Simulation summary

The initial uptake of bis(ethylcyclopentadienyl)ruthenium after the inhibitor (dimethylamino)trimethylsilane (100 Pa; a layer with a one-molecule gap in each cell wherever it stays, which leaves SiOCH with none) on native copper oxide, modeled as Cu₂O(100) with 5.6 bridging OH groups per nm², versus SiOCH, modeled as methylated amorphous SiO₂ with 2.8 Si-CH₃ and 1.4 OH groups per nm² (gas-phase precursor at a pressure of 10 Pa) was studied in transition-state theory on r2SCAN+rVV10 (no better than guessing on published processes) (remark: this method missed its lab check on sticking probabilities; first steps on ideal surfaces, not a film's selectivity; one patch of a glass that a learned potential made; the limits are for a further step that takes 1 s or no time; the slab may have a lower form; this approach missed its lab check on selectivity; uptake on SiOCH may be too high; uptake on oxidised Cu is rough), where its log₁₀ of uptake rate on oxidized Cu over SiOCH (lower limit, 150 °C) equals 3.5 and its upper bound on log10(r_ox-Cu/r_SiOCH) at 150 °C equals 7.4.